DFT results

Mg at the Σ9 (114)[1-10] symmetric tilt grain boundary in fcc Ir, substituting for Ir 0.8 Å from the boundary plane, one solute atom per 1.25 nm² | r2SCAN (remark: this method missed its lab check) | solute segregation energy, referenced to a substitutional site in bulk Ir (negative values favour segregation): -0.36 eV